* 4H-SiC (P63mc), substitutional Al impurity at the C site, cubic-like C lattice site (k), N↑ − N↓ = 1 at charge +2 and 2 at charge +1 (moments in μB), local-minimum but not lowest-energy structure at charge +1: DD-r2SCAN (remark: the same atoms are lower as another defect; the spin is unsure) configuration coordinate displacement ΔQ for the +2/+1 transition 4.04 amu^½ Å, maximum ionic displacement between the +2 and +1 charge states 0.54 angstrom
* HfZrO4 (Pc), substitutional La impurity at the Hf site adjacent to a substitutional Ta impurity at the Hf site, defect with net charge 0 in the polar orthorhombic polymorph, (001) planes occupied alternately by hafnium and zirconium: r2SCAN net Bader charge of one oxygen atom located 1.0 Å from the centre of the defect -1.23 e, net Bader charge of one oxygen atom located 2.2 Å from the centre of the defect -1.30 e, O Bader charge (mean of 3 atoms, 2.5 Å from defect centre) -1.31 e, net Bader charge of one oxygen atom located 2.6 Å from the centre of the defect -1.33 e, O Bader charge (mean of 2 atoms, 3.1 Å from defect centre) -1.33 e, net Bader charge of one oxygen atom located 3.2 Å from the centre of the defect -1.29 e
* a-In-Zn-O (cation ratio In:Zn = 1:3), In atom (bonded to 5 O; 2.56 Å from the defect) at interstitial H (charge +1; as a hydroxyl; nearest metals Zn at 2.4 Å, Zn at 2.5 Å, In at 2.6 Å, In at 2.7 Å and In at 2.7 Å): HSE06 on r2SCAN geometries (remark: such values missed their lab check, which had only other elements; a learned potential made the glass; the sign means little, as η is near 1) ¹¹⁵In quadrupole coupling C_Q (eQV_zz/h) 259 MHz
* ZB GaAs, substitutional S impurity at the As site adjacent to a Ga vacancy, charge 0, spin 1, about Cs symmetry, nucleus: As with 4 Ga at 2.45 to 2.47 Å, 4.07 Å from the atom with the most spin, mean of 2 alike: HSE06 (remark: the ground state is unsure) arsenic-75 quadrupolar coupling constant CQ 10.1 MHz, ηQ 0.81, integrated spin magnetization in the atom's Voronoi volume 0.039 electrons, s-projected spin magnetization within the atom's PAW sphere 0.001 electrons, l = 1 component of the spin population in the atom's PAW sphere 0.023 electrons
* Mo(NH3)I2* → Mo(NH2)I2* + H* on the Mo/N-terminated β-Mo2N(001) surface: optB88-vdW//rev-vdW-DF2 (remark: the same calculation in rev-vdW-DF2 missed its lab check; the barrier may be too low, as DFT didn't follow the whole path) activation energy (Ea) relative to the adsorbed reactant state 1.10 eV
* glassy InGaZnO4, O atom (neighbours Ga at 1.91 Å (which has 5 O), Zn at 2.01 Å (4 O), In at 2.18 Å (6 O); 2.69 Å from the defect) at an O vacancy with one H 2.7 Å away (charge 0; as H on metal; the missing O was bonded to 1 In, 1 Ga and 1 Zn; the metals nearest to the vacant site are In at 2.0 Å, Zn at 2.1 Å, Zn at 2.3 Å, Zn at 3.1 Å and In at 3.2 Å): LAK on r2SCAN geometries (remark: not checked against measurements; a learned potential made the glass; the structure isn't a minimum in HSE06; it may ionize in a larger cell; this form is never the stable one in HSE06) A_iso(¹⁷O) -96.0 MHz, smallest-magnitude principal value of the ¹⁷O hyperfine tensor -87.0 MHz, intermediate-magnitude principal value of the ¹⁷O hyperfine tensor -88.0 MHz, oxygen-17 principal hyperfine parameter A of largest magnitude -111 MHz
* H-terminated Si(001)-(2×1) under −1.5% in-plane strain, neutral N atom on Si's site, slab model with a 2.29 nm² lateral cell: RPBE//r2SCAN+rVV10 (remark: r2SCAN+rVV10 missed its lab check; includes a rearrangement of the surface) segregation energy from the ninth to the top atomic layer, negative if favourable -0.77 eV, energy change on moving the atom from the ninth to the third layer, between dimer rows 0.24 eV, segregation energy from layer 9 to layer 3 (beneath a dimer row), negative if favorable -0.50 eV, energy change on moving the atom from the ninth to the fourth layer, between dimer rows 0.14 eV, ΔE_seg (L9 → L4, sub-dimer-row site), <0 favourable -0.30 eV, segregation energy from layer 9 to layer 6, negative if favorable 0.02 eV
* gaseous LiCp, name: (cyclopentadienyl)lithium: G0W0@ωB97X-D3(BJ)//ωB97X-D3(BJ) (remark: not checked against measurements) negative of the energy of occupied level 2 relative to vacuum, counted from the highest, degenerate levels grouped 12.4 eV, negative of the energy of occupied level 3 relative to vacuum, counted from the highest, degenerate levels grouped 12.4 eV, negative of the energy of occupied level 4 relative to vacuum, counted from the highest, degenerate levels grouped 13.1 eV, negative of the energy of occupied level 5 relative to vacuum, counted from the highest, degenerate levels grouped 16.9 eV, negative of the energy of occupied level 6 relative to vacuum, counted from the highest, degenerate levels grouped 17.3 eV, negative of the energy of occupied level 7 relative to vacuum, counted from the highest, degenerate levels grouped 21.7 eV